According to HSE06+MBD-FI (on r2SCAN+D4's structures), cinnabar-type mercury oxide (scheme: MBD-FI, parts: chains) has an interchain binding energy (HSE06+MBD-FI) of 188 meV/Å.